First-principles data

1. Zr5ZnSn3 (space group #193), geometry optimized at the r²SCAN level: HSE06 product ρλ of resistivity and mean free path (constant mean free path, along a) 41.5 ×10⁻¹⁶ Ω m², product ρλ of resistivity and mean free path (constant mean free path, along c) 11.5 ×10⁻¹⁶ Ω m², product ρλ of resistivity and mean free path (constant mean free path, from the conductivity's mean over directions) 22.2 ×10⁻¹⁶ Ω m²
2. Ga2O3 (amorphous), O atom (bonded to 3 Ga; 3.12 Å from the defect) at an O vacancy (charge +2; the missing O was bonded to 3 Ga; nearest metals Ga at 2.1 Å, Ga at 2.4 Å, Ga at 3.0 Å, Ga at 3.2 Å and Ga at 3.5 Å): HSE06 on r2SCAN geometries (remark: such values missed their lab check; a learned potential made the glass; the structure isn't a minimum in HSE06; includes a lasting rearrangement of the glass) quadrupole coupling C_Q of ¹⁷O 5.03 MHz
3. CH2CNHCH2* → CH2CNHCH* + H* on Co/Si-terminated CoSi(100): rev-vdW-DF2 (remark: this method missed its lab check) activation barrier from the adsorbed reactant 0.38 eV
4. gaseous HfI3⁻, singlet, anion of: hafnium triiodide: ωB97X-D3(BJ) (remark: a ground state's spin is unsure) Hirshfeld charge on the Hf atom -0.03 e, least positive Hirshfeld charge on one I atom -0.33 e, most positive Hirshfeld charge on one I atom -0.31 e
5. reaction in water in which HO2⁻ retains its O–O bond while cleaving the Al–N bond of an Al(OH)2(H2O)-NHAl(OH)2(H2O) cluster used to model AlN, 3 additional explicit water molecules, 1 M etchant, pathway in which the metal first binds the incoming group: LC-ωPBE-D3(BJ)/SMD//B3LYP-D4 (remark: this method missed its lab check; includes the metal's uptake of water; the metal may hold too few waters; forms with a further bridge, which can be much lower, were left out) Gibbs energy of the reactant complex relative to the separated reactants (25 °C) -53.1 kJ/mol, Gibbs energy of the first transition state relative to the separated reactants (Al-O forms and 2 H transfers, 25 °C) -0.2 kJ/mol, Gibbs energy of the intermediate relative to the separated reactants (with the bond whole and a new group other than water on the metal, 25 °C) -40.1 kJ/mol, Gibbs energy of the second transition state relative to the separated reactants (Al-N breaks, 25 °C) 19.1 kJ/mol, Gibbs energy of the product complex relative to the separated reactants (25 °C) -71.2 kJ/mol
6. monoclinic (P21/c) Hf0.5Zr0.5O2 with Yb on 6.25% of the cation sites and compensating vacancies on 1.56% of the O sites, stress-free, one quasi-random Hf15Zr15Yb2O63 cell: r2SCAN+rVV10 mean Bader charge of Yb 2.19 e, mean Bader charge of Hf 2.72 e, mean Bader charge of Zr 2.68 e, mean Bader charge of O -1.35 e
7. Rh (space group #225), B–vacancy complex, B neighboring 5 Rh, incl. vacancy formation, μ_B from B2H6 with H2 as product: PBEsol on rescaled r2SCAN geometries (remark: not checked against measurements) solution energy (without zero-point energy) 1.28 eV, solution energy (with zero-point energy from r2SCAN) 0.93 eV
8. gas-phase reaction HfCpCl3 + B(OH)(OSiH3)2 → Hf(OB(OSiH3)2)CpCl2 + HCl, second reactant: a molecular model of boron's hydroxyl; surface modeled: silica: ωB97X-D3(BJ) activation entropy at 298 K and 1 bar (from separated reactants, singlet path) -194.6 J/(mol K), zero-point contribution to the activation enthalpy (from separated reactants, singlet path) -11.2 kJ/mol
9. tetragonal polymorph of ZrO2 (P42/nmc) with 12.5% of its cation sites taken by Y and 6.25% by Mo, no applied stress, one SQS realization with cell contents Zr26Y4Mo2O64: r2SCAN+rVV10 volume per cation site 34.19 Å³
10. neutral Mo atom interacting with a neutral Xe atom in vacuum, lowest-energy spin-unrestricted solution found: scalar-relativistic r2SCAN expectation value of S² (2.4 Å apart) 12, expectation value of S² (2.6 Å apart) 12, expectation value of S² (2.8 Å apart) 12, expectation value of S² (3 Å apart) 12, expectation value of S² (3.25 Å apart) 12, expectation value of S² (3.5 Å apart) 12
11. a-Si3N4 surface bearing 4.3 NH2 groups and 4.3 NH groups per nm², tetrakis(dimethylamido)hafnium adsorbed on a full inhibitor layer of butyltrihydroxysilane (bound by Si(nBu)(OH)3 + NH2* → SiC4H11O3* + NH3; 3.4 per nm²), less one molecule per cell,, in-plane cell area 1.16 nm²: rev-vdW-DF2//r2SCAN+rVV10 (remark: not checked against measurements; one patch of a glass that a learned potential made; the reference layer relaxed to a lower form; the slab has a lower form) molecular adsorption energy (negative if bound) -1.20 eV
12. cleavage of the Si–Si bond in the Si cluster model Si(OH)3-SiH3 by aqueous H2F3⁻, 3 extra explicit H2O, [etchant] = 1 M, associative pathway: PBE0-D3(BJ)/SMD//B3LYP-D4 (remark: this method missed its lab check; the change with temperature is unreliable) log10 of the Eyring rate per bond in s⁻¹ (80 °C, 1 mol/L of etchant) 3.3
13. diffusion of the Co vacancy along the coincidence interface of B20 CoSi(001) with N-terminated TiN(111), periodic interface cell with 6:15 surface cells, 0° between the lattices, TiN strain 1.5% × -2.4%: r2SCAN (remark: this method missed its lab check; an idealized interface; the host has moments that may be an artifact; not relaxed in its magnetic state; the saddle's electronic state is unsure; the interface was relaxed in a higher electronic state) migration barrier in the easiest direction minus the bulk's -1.34 eV, migration barrier in the easiest direction minus the bulk's, plus the segregation energy -2.09 eV
14. amorphous mixed oxide of indium, gallium and zinc in the atomic proportions 3:1:1, Ga atom (bonded to 4 O; 3.27 Å from the defect) at interstitial H (charge -1; as a hydroxyl; nearest metals In at 2.4 Å, In at 2.5 Å, In at 2.9 Å, Ga at 2.9 Å and Ga at 3.3 Å): r2SCAN (remark: such values missed their lab check; a learned potential made the glass; metals trap two of the electrons, and in HSE06 such forms are almost never as stable as charge +1) quadrupole coupling C_Q of ⁷¹Ga 19.8 MHz, field-gradient asymmetry η 0.55
15. freestanding ZrO2 membrane with (112) faces and 8 cation layers, derived from the tetragonal P42/nmc polymorph, hkl in the 3.6 × 3.6 × 5.2 Å cell setting, O → 2 F substitution at a coverage of 3 per 37 Å² on each surface: PBEsol on r2SCAN+rVV10 geometries (remark: not checked against measurements; it may have no barrier to the lower form; only metastable) surface energy (mean of both faces, relative to the crystal and free HF and H2O at 0 K) -1.05 J/m2, energy relative to the bulk monoclinic (P21/c) phase and free HF and H2O at 0 K -224.0 meV per cation, energy change from the bare film (per O replaced by 2 F, taking up HF and giving off H2O, negative if favorable) -2.031 eV, magnitude of the difference between its faces' vacuum levels 0.00 eV
16. the gas-phase dissociative ionization e⁻ + SrBr → Sr⁺ + Br + 2 e⁻: CCSD(T)//ωB97X-D3(BJ) (remark: not checked against measurements) thermochemical threshold energy at 0 K 9.23 eV
17. clean Ru(0001), reaction HfI4 → HfI4* (between the inhibitors) at a full inhibitor layer of bis(dimethylamino)dimethylsilane (bound by SiMe2(NMe2)2 → SiC6H17N2* + ½ H2; 1.9 per nm²), cell footprint 1.57 nm², gas pressure set to 10 Pa: transition-state theory on rev-vdW-DF2//r2SCAN+rVV10 (remark: not checked against measurements; from a constrained structure, not a true saddle; the inhibitors move aside, over an unknown barrier; the top may be a constrained point on the way into the layer; with estimated vibrations) log10 of the net rate per site in s⁻¹, ignoring competing reactions (150 °C) -7.0, log10 of the net rate per site in s⁻¹, ignoring competing reactions (250 °C) -5.9, log10 of the net rate per site in s⁻¹, ignoring competing reactions (350 °C) -5.2
18. vanadium-doped 2H-MoSe2 (P63/mmc) at a doping concentration of 2.0×10²¹ cm⁻³ (12.5% of Mo sites), bulk layered structure, periodically repeated neutral impurities, r2SCAN+rVV10 lattice of the pure host, spin-orbit coupling not included: r2SCAN on r2SCAN+rVV10 geometries (remark: not checked against measurements) mean energy of the majority-spin V d level in the valence band (above the valence band edge) -0.770 eV, bottom of the majority-spin V d level in the valence band (above the valence band edge) -1.08 eV, top of the majority-spin V d level in the valence band (above the valence band edge) -0.180 eV, filling of the majority-spin V d level in the valence band 96 %, share on V of the majority-spin V d level in the valence band 30 %
19. the gas-phase dissociative ionization e⁻ + InMe2(SH) → InMe(SH) + CH3⁺ + 2 e⁻: PBE0-D3(BJ)//ωB97X-D3(BJ) (remark: not checked against measurements) thermochemical threshold energy at 0 K 12.56 eV
20. reduced-density amorphous InGaZnO4 (ρ = 5.53 g cm⁻³), O atom (bonded to 3 In; to 4 In without the defect; 2.52 Å from the defect) at an O vacancy holding two H (charge 0; as two H on metals; the missing O was bonded to 3 In and 1 Ga; nearest metals Ga at 1.9 Å, In at 2.3 Å, In at 2.4 Å, In at 2.8 Å and In at 3.6 Å): HSE06 on r2SCAN geometries (remark: such values missed their lab check; a learned potential made the glass; includes a lasting rearrangement of the glass) quadrupole coupling C_Q of ¹⁷O -4.37 MHz
21. amorphous mixed oxide of indium, gallium and zinc in the atomic proportions 1:3:2, Zn atom (bonded to 4 O; 2.23 Å from the defect) at interstitial H (charge -1; as a hydroxyl; nearest metals Zn at 2.2 Å, Ga at 2.5 Å, Ga at 2.7 Å, In at 2.8 Å and Ga at 3.0 Å): r2SCAN (remark: such values missed their lab check; a learned potential made the glass; it may ionize in a larger cell; metals trap two of the electrons, and in HSE06 such forms are almost never as stable as charge +1; includes a lasting rearrangement of the glass) quadrupole coupling C_Q of ⁶⁷Zn 28.8 MHz, field-gradient asymmetry η 0.67
22. SiF2N(CH3)2 surface species on tetragonal MoSi2(110) with Mo and Si in the outermost layer: rev-vdW-DF2 (remark: this method missed its lab check) formation energy (against CH4(g), NH3(g), SiH4(g), HF(g) and H2(g)) -2.78 eV
23. loss of S⁻ from gaseous AlS⁻ leaving a neutral Al atom: ωB97M-V//ωB97X-D3(BJ) (remark: not checked against measurements) dissociation energy at 0 K 4.70 eV
24. neutral Y atom interacting with a neutral Zr atom in vacuum, lowest-energy spin-unrestricted solution found: scalar-relativistic r2SCAN net number of unpaired spins (2.2 Å apart) 1
25. diamond cubic Si (space group #227), Mo on a lattice site (Mo(Si)), charge -1, spin 1/2, about D2d symmetry, nucleus: Si with 4 Si at 2.35 to 2.36 Å, 3.87 Å from the atom with the most spin, mean of 4 alike: PBEsol on HSE06 geometries net spin on the atom (in its Voronoi cell) 0.019 electrons
26. CuPtAsS2 (space group #36), geometry optimized at the r²SCAN level, axis convention a < c < b: PBEsol + Boltzmann transport with a constant mean free path (remark: the same calculation in r2SCAN missed its lab check; its Fermi surface is small, so slight doping could change this greatly; it has a gap, or nearly one, in some functional, so may be no metal) apparent carrier density from the size of the mean Hall coefficient at 295 K 0.0586 ×10²² cm⁻³, Hall mobility at 295 K per nm of mean free path 5.66 cm²/(V s)
27. F interstitial in an amorphous In-Zn mixed oxide (In:Zn = 1:5 by moles of metal), at a site where it rests at charge -1 as a fluoride ion, with F bonded to Zn at 2.03 Å, Zn at 2.13 Å, Zn at 2.46 Å, Zn at 2.47 Å, In at 2.63 Å, Fermi level at the conduction band minimum, against ½F2: HSE06 (relaxed in HSE06) (remark: a learned potential made the glass; not checked against measurements; one site in one model; includes a lasting rearrangement of the glass) formation energy (charge -1) -2.60 eV
28. neutral He atom interacting with a neutral Rb atom in vacuum, putative electronic ground state: scalar-relativistic r2SCAN highest occupied orbital energy (0.7 Å apart) -3.01 eV, highest occupied orbital energy (0.8 Å apart) -3.07 eV, highest occupied orbital energy (0.9 Å apart) -3.01 eV, highest occupied orbital energy (1 Å apart) -2.83 eV, highest occupied orbital energy (1.1 Å apart) -2.66 eV, highest occupied orbital energy (1.2 Å apart) -2.53 eV
29. Ru at the bcc Mo Σ5 (310)[001] symmetric tilt GB, Γ = 1/0.78 atoms/nm²: r2SCAN (remark: not checked against measurements) free-surface segregation energy from a substitutional site in bulk Mo (negative if bound) (solute left where the cleavage finds it) -0.88 eV
30. subsurface H interstitial in Cu(111), 2.0 H atoms/nm², lowest-energy site within 2.15 Å below the surface: rev-vdW-DF2 largest displacement of a host atom 0.08 Å, strain energy of the host lattice 0.09 eV
31. reaction SiI3(a) → SiI2(a) + I(a) on RhSi(011) in the MnP structure with Si termination (axes b < a < c): harmonic transition-state theory on r2SCAN+rVV10//rev-vdW-DF2 (remark: the same calculation in rev-vdW-DF2 missed its lab check on barriers; no saddle, as the path falls straight to the products; a reactant or product has no intact minimum) log10 of the backward rate constant in s⁻¹ (300 °C, per site at unit coverages) 7.1
32. MoBr4 + Si2H6 → MoHBr3 + SiH3SiH2Br ligand-exchange transition state in the gas phase, on the triplet potential energy surface: ωB97X-D3(BJ) Mo-Br distance (breaking bond) 2.59 Å, Mo-Br Mayer bond order (breaking bond) 0.71, Si-H distance (breaking bond) 1.77 Å, Si-H Mayer bond order (breaking bond) 0.32, Mo-H distance (forming bond) 1.71 Å, Mo-H Mayer bond order (forming bond) 0.60